DFT results

r²SCAN+rVV10 gives substitutional antimony on the tungsten site (SbW) (site 2 of 2) in NbW₂MoSe₈ in No. 25 (1 in 4) a density of states within about 0.4 eV of the Fermi level of 0.219 states/eV per atom.
PBEsol predicts that the (101̄0) LiCd surface in No. 166 (4.3 Å film) has a mean distance to the nearest neighbour of 2.862 Å, a distance between the film's outermost nuclei of 2.859 Å and a shortest distance between two atoms of 2.752 Å.
PBEsol gives a neutral vacancy on the niobium sublattice (VNb) in NbMoB₄ in No. 191 (24-atom cell, from the pure elements) a formation energy of 2.2 eV.
Experiment gives Ag (Fm-3m) a mean surface energy of 1.14 J/m² (crystal-vapour). r2SCAN predicts that the (001) surface of Ag in Fm-3m (12.0 Å film) (remark: doubtful: it includes the strain energy of another functional's geometry) has a surface energy of 0.9 J/m2.
LDA gives GaAlSb2 in Cm a hole mass (harmonic mean over directions) of 0.060 m_e.
HSE06 predicts that the (001) AlPO₄ surface in No. 4 (4.5 Å film) has an ionization potential of 9.6 eV.
PBEsol predicts that the (110) RuFe₂Ni surface in No. 123 (6.3 Å film) has a mean distance to the nearest neighbour of 2.428 Å, a distance between the film's outermost nuclei of 4.318 Å and a shortest distance between two atoms of 2.361 Å.
r²SCAN+rVV10 gives a (010) slab of NbWMo (about 9 Å thick (on the ordered crystal's own axes), with Ta for the outermost Mo) a density of states within about 0.2 eV of the Fermi level of 0.777 states/eV per atom.
r2SCAN predicts that the (001) surface of Ru2Al3 in I4/mmm (14.3 Å film) (remark: doubtful) has a density of states within about 0.2 eV of the Fermi level of 0.188 states/eV per atom.
r2SCAN predicts that ordered Al₀.₈Ga₀.₂N in No. 160 has a computed widest gap near the Fermi level of 3.476 eV and a computed gap between filled and empty levels of 3.476 eV.
PBEsol gives As3PNb4O16 in P1 an energy of mixing from AsNbO4 and PNbO4 in the Pna21 structure of -3.413 meV/atom.
HSE06@PBE gives the (110) β-Y₂Si₂O₇ surface in No. 12 (10.8 Å film) a computed band gap of 5.9 eV.
PBEsol predicts that the (101̄0) Cu₂Al₃ surface in No. 164 (14.4 Å film) has a work function of 4.6 eV.
PBEsol predicts that RhPtCu₆ in No. 187 has a lattice constant a of 5.179 Å and a lattice constant c of 4.197 Å.
r2SCAN gives Ag substituting for Mg (site 3 of 3) in Mg3ZnF8 in Pmmm (1 in 9) a net spin moment of the cell of 1 μB and a largest spin moment on one atom of 0.638 μB.
vdW-DF predicts that a neutral vacancy on the sulfur sublattice (VS) (site 3 of 4) in 6R-TaS₂ (24-atom cell) has a density of states within about 0.4 eV of the Fermi level of 0.553 states/eV per atom.
PBE predicts that an isolated sheet of Hf₃Se₄STe has an electron affinity of 4.9 eV.
HSE03 predicts that a (110) slab of ordered Zn₀.₅Cd₀.₅O (about 9 Å thick ({100} on the underlying cubic axes), with Ca for the outermost Cd) has an ionization potential of 4.5 eV.
SevenNet-l3i5 (machine-learned potential) predicts that Cs3CuO in P63/mmc has an elastic constant C11 of 17.99 GPa, an elastic constant C12 of 6.86 GPa, an elastic constant C13 of 1.61 GPa, an elastic constant C33 of 15.00 GPa and an elastic constant C44 of -3.43 GPa.
Experimentally, Sn (I41/amd) has a bulk modulus of 58.2 GPa (cast). MACE-MPA-0 (machine-learned potential) predicts that Sn in No. 139 has a bulk modulus of 34 GPa.
PBE predicts that KTlI2 in P4/mmm has a volume of 40 Å³/atom.
PBE gives the (010) ordered Sn₀.₂₅Si₀.₇₅ surface in No. 42 (4.8 Å film, hydrogen-capped) an electron affinity of 3.9 eV.
PBEsol predicts that the (112̄0) Si₂CGe surface in No. 156 (3.4 Å film) has a density of states within about 0.2 eV of the Fermi level of 0.104 states/eV per atom.
PW91 gives a (001) slab of ScLuO₃ (about 12 Å thick (on the ordered crystal's own axes), with Se for the outermost O) an electron affinity of 4.4 eV.